Calculated properties

formula & symmetry & case & method & net magnetic moment μ [Bohr magnetons per atom] \\
\hline
H6 Mn1 Na2 & Fm-3m & - & GGA-PBEsol & 0.33 \\
O4 Ta1 V1 & P21/c & - & OFR2 & 0.33 \\
(100)-oriented Ba1 Co1 Si1 surface & P4/nmm & slab thickness = 3.9 Å & r²SCAN+rVV10 & 0.11 \\
(110)-oriented F6 Na1 Re1 surface & Fm-3m & slab thickness = 8.9 Å & HSE & 0.25 \\
(110)-oriented Al1 Mn1 Ni1 Rh1 surface & F-43m & slab thickness = 6.2 Å & r²SCAN & 1.18 \\
Ge2 Mn1 Ni4 Si4 & C2 & - & r²SCAN+rVV10 & 0.38 \\
(100)-oriented Mn1 Rh3 Sc2 surface & Cmmm & slab thickness = 4.4 Å & DFT-LDA & 0.74 \\
(110)-oriented Co5 Si1 surface & P4/mmm & slab thickness = 7.3 Å & GGA-PBEsol & 1.11 \\